First-principles data

EV93 predicts that V3Co2 (space group P4/mmm, tetragonal) has a magnetic moment per atom of 0.64 μ_B/atom. GAM predicts that FeIr2 (space group Fmmm, orthorhombic) has a magnetic moment per atom of 0.00 μ_B/atom. In the lab, Co0.5Ni0.5 (alloy, Fm-3m) shows a saturation moment per atom of 1.14 μB. MS1 predicts that CoNi (space group R-3m, rhombohedral) has a magnetic moment per atom of 1.23 μ_B/atom. LDA predicts that Ni2CuZn (space group Fm-3m, cubic) (same cell size and shape as Ni2CuSn) has a magnetic moment per atom of 0.00 μ_B/atom. LDA predicts that FeCo4Ni2Pd (space group Pm) has a magnetic moment per atom of 1.36 μ_B/atom. PBE+U gives Ba3Sr3Cr5O15 (space group P1) a magnetic moment per atom of 0.46 μ_B/atom. PBEsol gives CrZn6Ga6 (space group C2/m) a magnetic moment per atom of 0.20 μ_B/atom. As measured, Ni0.75Pt0.25 (alloy) has a saturation moment per atom of 0.44 μB. HSE06 gives Ni3Pt (space group P63/mmc) a magnetic moment per atom of 0.80 μ_B/atom.